Calculated properties

harmonic transition-state theory on RPBE//rev-vdW-DF2 predicts that the reaction IrF6* → IrF5* + F* on Ir(211) precovered with 6.4 CH3 per nm² (1.09 nm² cell) (remark: may be too fast, as any rise to the separated fragments isn't counted) has a log10(k_1/s⁻¹), forward step, T = 200 °C of 6.2, a log10(k_1/s⁻¹), forward step, T = 300 °C of 7.3, a log10(k_1/s⁻¹), forward step, T = 400 °C of 8.1 and a decadic logarithm of the reactive sticking coefficient at 300 °C in the absence of blocking by the layer of -3.9.